First-principles data

Task: estimate the hybrid DFT (HSE06) result for Ir on Zn's site in zinc-blende ZnSe (F-43m).
Answer: emission width at 300 K (electron capture at charge +1) 0.30 eV

Task: estimate the r2SCAN+rVV10 result for a 2-atom Ti cluster on Si(111), with one H on each top Si atom (lowest form found, including any reaction with the surface) (remark: this method missed its lab check; it reacts with the surface, and a lower structure may well be missing).
Answer: binding energy per atom against isolated adatoms (positive if bound) 0.56 eV

Q: What does DFT-PBEsol give for the band of the symmetric C-H stretch of CH3 bonded to C (one mode per cell) at the reacting site after the step Pt(MeCp)Me3 → Pt(MeCp)Me2* + Me* on clean Mo(110) surface (computational cell 1.1 nm² in area) (remark: other bonds also changed, which the equation doesn't show; the product may have lower forms)?
A: The mean length of the stretching bonds is 1.109 Å.

Q: What does PBEsol on HSE06 geometries give for a C antisite on the Si site next to Si-site Mg in 4H-SiC (P6_3mc, hexagonal) (4H polytype, charge +1, spin 3/2, on the hexagonal site of Si and the quasi-cubic site of Si, about Cs symmetry, nucleus: Si with 4 C at 1.85 to 1.88 Å, 1.85 Å from the atom with the most spin, mean of 2 alike) (remark: the isotropic part lacks core polarization)?
A: The isotropic ²⁹Si hyperfine coupling a is 11.7 MHz and the axial ²⁹Si hyperfine coupling b (A∥ = a + 2b) is -0.50 MHz.

Q: What does ωB97X-D3(BJ) give for gaseous Cr(CO)4(N2)⁺ (quartet, cation of: tetracarbonyl(dinitrogen)chromium) (remark: a ground state's spin is unsure)?
A: The Cr-C distance (center to ligand) is 2.041 Å, the Cr-N distance (center to ligand) is 2.344 Å, the smallest C-Cr-C angle is 89 degrees, the largest C-Cr-C angle is 166 degrees and the C-Cr-N angle is 97 degrees.

Q: What does binary-encounter-Bethe (BEB) theory on G0W0 levels//ωB97X-D3(BJ) give for gaseous PCl2Br (name: bromodichlorophosphine) (remark: not checked against measurements)?
A: The total electron-impact ionization cross section at 12 eV is 0.451 Å², the total electron-impact ionization cross section at 15 eV is 2.38 Å², the total electron-impact ionization cross section at 20 eV is 6.01 Å², the total electron-impact ionization cross section at 30 eV is 10.6 Å², the total electron-impact ionization cross section at 50 eV is 14.0 Å² and the total electron-impact ionization cross section at 70 eV is 14.3 Å².

Q: What does PBE0-D3(BJ) on r2SCAN+rVV10 geometries give for the reaction Nb-O + HF → Nb-F + H-O of one molecule with one Nb-O bond in amorphous Nb2O5 network (attack at the Nb of one NbO5 unit, 1.88 Å bond picked for low final-state energy, leaving O shared by 2 Nb with a bridging angle of 99°) (remark: the same calculation in r2SCAN+rVV10 missed its lab check on reaction energies; a learned potential made the glass; other bonds change too; the search is unsure in glasses with a metal; the molecule splits at another bond first; the attacked bond doesn't fully break)?
A: The reaction energy (from the free gas and the empty glass, negative if favourable) is -1.54 eV.

Task: estimate the optB88-vdW//rev-vdW-DF2 result for CHCHCCHCHCC* dissociation to CHCHCCHCH* + C2* on NiAl(100)-Al (remark: not checked against measurements).
Answer: reaction energy (each species adsorbed separately) -0.37 eV

Q: What does RPBE//r2SCAN+rVV10 give for the reaction O-BCl2* + H2O → O-BCl(OH)* + HCl (co-reactant's ligand exchange; following O-H* + BCl3 → O-BCl2* + HCl; the grafted B is bonded to two O of the surface) on hydroxylated m-HfO2(-111) (2.3 terminal OH nm⁻², 2.3 bridging OH nm⁻²) (simulation box cross-sectional area: 1.31 nm2) (remark: r2SCAN+rVV10 missed its lab check on barriers; other bonds change too; the barrier may be largely the molecule's release from another site; the reference surface relaxed to a lower form)?
A: The reverse barrier (from the adsorbed products) is 0.61 eV.

Q: What does transition-state theory on RPBE//r2SCAN+rVV10 give for the reaction O-SnBr3* + H2O → O-SnBr2(OH)* + HBr (co-reactant's ligand exchange; following O-H* + SnBr4 → O-SnBr3* + HBr; the grafted Sn is bonded to one O and one OH of the surface) on hydroxylated bixbyite In2O3(111) surface with a bridging OH density of 3.4 nm⁻² (slab model with a 1.78 nm² lateral cell) (remark: r2SCAN+rVV10 missed its lab check on barriers; a higher saddle may lie on the way; a lower path may exist; the barrier may be largely the molecule's release from another site)?
A: The log10 of the rate of crossing the barrier in s⁻¹ (from the gas at 1 Torr, per free site, 200 °C) is -5.8, the log10 of the rate of crossing the barrier in s⁻¹ (from the gas at 1 Torr, per free site, 300 °C) is -4.3, the log10 of the rate of crossing the barrier in s⁻¹ (from the gas at 1 Torr, per free site, 400 °C) is -3.1, the log10 of the rate constant of crossing the barrier in s⁻¹ (from the adsorbed state, 100 °C) is -2.4, the log10 of the rate constant of crossing the barrier in s⁻¹ (from the adsorbed state, 200 °C) is 1.0 and the log10 of the rate constant of crossing the barrier in s⁻¹ (from the adsorbed state, 300 °C) is 3.3.

Task: estimate the hybrid DFT (HSE06) result for an O atom (bonded to 3 Al at 1.79 to 1.82 Å; 2.6 Å from the defect's centre; 5.3 Å into the amorphous Al2O3 from the other interface) at an O vacancy with added N (charge 0; spin moment 1 μB; 5.2 Å into the amorphous Al2O3 from the interface) in a stack of amorphous Al2O3/amorphous InGa3Zn2O8 heterostructure (remark: one small model of the interface; includes a wider rearrangement of the stack).
Answer: intrinsic-atomic-orbital (IAO) charge of O (ground state) -0.88 e

Q: What does harmonic transition-state theory on RPBE//rev-vdW-DF2 give for the reaction Ni(EtCp)* → Ni(cyclo[C(CHCH3)CHCHCHCH])* + H* on Ni/Si-terminated NiSi(010) (axes b < a < c) (remark: a bond is so stretched that an adsorbate may be little more than its pieces; the barrier may be too low, as DFT didn't follow the whole path)?
A: The log10 of the backward rate constant in s⁻¹ (300 °C, per site at unit coverages) is 5.3.

Task: estimate the LAK on r2SCAN geometries result for an H atom (neighbours In at 1.91 Å (which has 4 O), In at 2.05 Å (5 O); nearest O at 2.70 and 2.85 Å) at an O vacancy holding one H (charge 0; as H on metal; the missing O was bonded to 3 In; nearest metals In at 1.9 Å, In at 2.3 Å, In at 2.8 Å, In at 3.1 Å and Ga at 3.1 Å) in a-InGaZnO (In:Ga:Zn = 4:1:1) (remark: not checked against measurements; a learned potential made the glass; the structure isn't a minimum in HSE06; this form is never the stable one in HSE06).
Answer: isotropic ¹H hyperfine coupling 16.7 MHz, principal ¹H hyperfine value (smallest in size) 15.0 MHz, principal ¹H hyperfine value (middle in size) 15.3 MHz and principal ¹H hyperfine value (largest in size) 19.7 MHz

Q: What does r2SCAN-D4/SMD//B3LYP-D4 give for the aqueous cleavage of the Si-H bond of SiH2(GeH3)-H (a cluster model of SiGe) by water (helped by H3PO4) (3 further explicit waters, etchant at 1 mol/L, direct path with no adduct) (remark: this method missed its lab check)?
A: The Gibbs energy of the reactant complex relative to the separated reactants (25 °C) is 26.6 kJ/mol, the Gibbs energy of the transition state relative to the separated reactants (Si-O forms, Si-H breaks and 4 H transfers, 25 °C) is 119.4 kJ/mol and the Gibbs energy of the product complex relative to the separated reactants (25 °C) is -27.0 kJ/mol.

Q: What does r2SCAN-D4/SMD//B3LYP-D4 give for the aqueous cleavage of the Hf-O bond of Hf(OH)3-OY(OH)2(H2O) (a cluster model of doped or mixed HfO2) by F⁻ (3 additional explicit H₂O, etchant at 1 mol L⁻¹, path starting with binding of the new group at the metal center) (remark: this method missed its lab check; the metal has fewer neighbors than in many solids, so may react far more easily than its film; the metal may hold too few waters; ωB97M-V's barriers on metals are below measured ones; forms with a further bridge, which can be much lower, were left out)?
A: The Gibbs energy barrier at 25 °C (largest rise from the reactants or any minimum reached first) is 46.1 kJ/mol and the log10 of the Eyring rate per bond in s⁻¹ (25 °C, 1 mol/L of etchant) is 4.7.

Q: What does DFT (r2SCAN) give for Mg-site Sc in cubic Mg1 O1 (Fm-3m, cubic) (μ_tot(q = +1) = 0 μB, μ_tot(q = 0) = 1 μB) (remark: from an extrapolated curve; such values missed their lab check)?
A: The relaxation energy (charge 0, from the geometry of charge +1) is 1.10 eV and the Huang Rhys factor (charge 0, from the geometry of charge +1) is 15.

Q: What does DFT-PBEsol give for the band of the antisymmetric C-H stretch of CH2 bonded to C and Ir (one mode per cell) at the reacting site after the step Pt(MeCp)Me3 → C9H15Pt* + H* (Pt(MeCp)Me3 dissociates at a C-H bond of the ring's methyl) on Ir(111), with a quarter layer of O in fcc hollows (2×2) (computational cell 1.0 nm² in area) (remark: such values missed their lab check in r2SCAN+rVV10; the product may have lower forms)?
A: The harmonic wavenumber is 3027 cm-1.

Task: estimate the TASK on r2SCAN+rVV10 geometries result for tantalum-doped 2H-MoTe2 (P63/mmc) at a doping level of 5.4×10²⁰ atoms/cm³ (4.17% Mo-site substitution) (non-SOC calculation, bulk layered phase, ordered array of charge-neutral dopants, undoped lattice constants from r2SCAN+rVV10) (remark: not checked against measurements).
Answer: shift of the valence band edge on doping (aligned at the host's cores) 0.048 eV, spectral weight kept by the valence band edge 96 %, share of the valence band edge on Ta 2.7 %, shift of the conduction band edge on doping (aligned at the host's cores) 0.024 eV, spectral weight kept by the conduction band edge 97 % and share of the conduction band edge on Ta 0.6 %

Q: What does hybrid DFT (HSE06) give for Si-site Al next to Si-site As in α-quartz SiO2 (μ_tot(q = 0) = 0 μB, μ_tot(q = -1) = 1 μB) (remark: one charge is never the lowest (negative U); such values missed their lab check)?
A: The emission width at 0 K (hole capture at charge -1) is 0.73 eV.

Task: estimate the rev-vdW-DF2 result for the reaction Ru(EtCp)(dmpd)* → Ru(EtCp)* + dmpd* on Ru(10-15) precovered with 1.2 (EtCp) per nm² (1.69 nm² cell, dmpd: 2,4-dimethylpentadienyl) (remark: this method missed its lab check on clean surfaces' barriers).
Answer: activation barrier from the adsorbed reactant 0.08 eV and energy of the transition state relative to the gas-phase reactant -3.69 eV

Task: estimate the r2SCAN molecular dynamics result for the recoil ejection of GeF from the surface of clean Ge(100)-p(2×2) buckled-dimer surface after addition of 4.7 F atoms per nm² (GeF with 3 Ge-Ge bonds to the surface given 6.046 eV of translational energy straight out along the normal, its Ge starting 1.64 Å under the highest atom, single run in a 1.28 nm² cell at 0 K).
Answer: greatest force pulling the GeF back 3.34 eV/Å, rise of the GeF at the greatest force 0.97 Å, angle of its flight from the normal (as the GeF comes clear) 32 degrees, kinetic energy of its lateral motion (as the GeF comes clear) 0.21 eV, kinetic energy of its rotation and vibration (as the GeF comes clear) 0.05 eV and kinetic energy of the slab (as the GeF comes clear) 0.63 eV

Q: What does CCSD(T)//ωB97X-D3(BJ) give for the gas-phase dissociative electron attachment e⁻ + AuMe(PMe3) → Au(PMe3)⁻ (as loosely held pieces) + CH3 (remark: not checked against measurements)?
A: The thermochemical threshold energy at 0 K is 1.91 eV.

Task: estimate the ωB97M-V/C-PCM//B3LYP-D4 result for the aqueous cleavage of the Cd-Te bond of Cd(OH)(H2O)2-TeH (a cluster model of CdTe) by acid hydrolysis with H3O⁺ (3 further explicit waters, etchant at 1 mol/L, hydrolysis) (remark: this method missed its lab check; the metal has fewer neighbors than in many solids, so may react far more easily than its film; the metal may hold too few waters; ωB97M-V's barriers on metals are below measured ones).
Answer: Gibbs energy barrier at 25 °C (largest rise from the reactants or any minimum reached first) 42.3 kJ/mol and log10 of the Eyring rate per bond in s⁻¹ (25 °C, 1 mol/L of etchant) 5.4

Task: estimate the transition-state theory on r2SCAN+rVV10 result for the reaction Si-O + NH3 → Si-NH2 + H-O of one molecule with one Si-O bond in amorphous Hf2Si2O5N2 network (reaction at one typical bond 1.6 Å long, with 2 O and 2 N around the attacked silicon and 1 Si and 2 Hf around the outgoing oxygen, whose remaining bonds lie 94° and 154° from the reacting bond) (remark: not checked against measurements; a learned potential made the glass; other bonds change too; the highest of 3 saddles; includes the molecule's move from another atom, where it may react more easily; rough, as the saddle's unstable mode wasn't resolved; a higher saddle may lie on the way; no tunnelling or back reaction).
Answer: log10 of the prefactor in s⁻¹ (including the zero-point term, 25 °C) 14.1, log10 of the prefactor in s⁻¹ (including the zero-point term, 400 °C) 13.2 and log10 of the prefactor in s⁻¹ (including the zero-point term, 900 °C) 12.9